Calculations on L12 MnPt3 in Pm-3m with DFT (PBEsol) yield a magnetic moment of 1.04 μB per atom. When it is measured, the saturation moment per atom is 1.03 μB (Cu3Au type, 77 K).